DFT results

## TaRh9Sn2 (space group P4/mmm)
r²SCAN results
electric field gradient V$_{zz}$ at Ta: -1.24 ×10²¹ V/m²
Ta quadrupolar asymmetry parameter η$_Q$: 0.00
magnitude of the Ta quadrupole coupling constant: 95.2 MHz
highest zero-field quadrupole resonance frequency of the Ta nuclei: 20.4 MHz
electric field gradient V$_{zz}$ at Sn: 1.33 ×10²¹ V/m²
Sn quadrupolar asymmetry parameter η$_Q$: 0.00

## ScZr$_4$N$_4$ (space group No. 87)
r²SCAN results
plasma frequency ω$_p$: 3.99 eV
root mean square (RMS) electron velocity on the Fermi surface: 4.65 ×10⁵ m/s
product of electrical resistivity ρ and carrier mean free path λ: 15.8 ×10⁻¹⁶ Ω m²
plasma frequency along the direction where it is lowest: 3.53 eV
maximum plasma energy ħω_p: 4.77 eV
ρλ along the most favorable axis: 12.7 ×10⁻¹⁶ Ω m²

## TbFe4P12 (space group Im-3)
r²SCAN results
number of electrons in occupied 5d states per Tb atom: 2.2
occupied Tb 5d band centre relative to E$_F$: -4.30 eV
number of electrons in occupied 3d states per Fe atom: 7.1
occupied Fe 3d band centre relative to E$_F$: -1.40 eV
number of electrons in occupied 3p states per P atom: 3.4
occupied P 3p band centre relative to E$_F$: -3.95 eV

## ScSi$_3$ (space group No. 63)
r²SCAN results
width of the photon-energy range with hyperbolic dispersion: 0.00 eV
mean imaginary part of the interband dielectric function from 800 to 2500 nm: 31

## BiAlO$_3$ (space group No. 99)
r²SCAN results
number of electrons in occupied 2p states per O atom: 5.1
occupied O 2p band center relative to the valence band maximum: -3.17 eV

## TlMnScS3 (space group Cmcm)
r²SCAN results
electron density-of-states effective mass: 5.6 m_0
effective density of states for electrons at T = 300 K: 3.3e+20 cm⁻³
splitting between the lowest CB and the next like-spin CB: 0.00 eV
m$_h$: 1.2 m_0
m$_h$* (DOS): 1.3 m_0
VB effective density of states at 300 K: 3.8e+19 cm⁻³

## dolomite-type SrSn(BO$_3$)$_2$
r2SCAN + SOC results
SOC-induced valence-band spin splitting: 0.00 meV
valence-band spin-splitting coefficient α: 0.00 eV Å
SOC-induced conduction-band spin splitting: 0.00 meV
spin-splitting coefficient α for conduction electrons: 0.00 eV Å

## Ga3AsTe2Se (space group Cm)
r2SCAN+rVV10 shifted to the HSE06 gap results
refractive index at 589 nm for light polarized at 48° to a: 3.50
index of refraction along b at a wavelength of 589 nm: 3.52
RI at 589 nm (39° from the c axis): 3.54